SrTa2O6 in P-31m / r2SCAN meta-GGA / Ta 5d PDOS per atom integrated over occupied states 2.3 / occupied Ta 5d band centre relative to the VBM -3.35 eV / O 2p PDOS per atom integrated over occupied states 4.9 / occupied O 2p band centre relative to the VBM -1.83 eV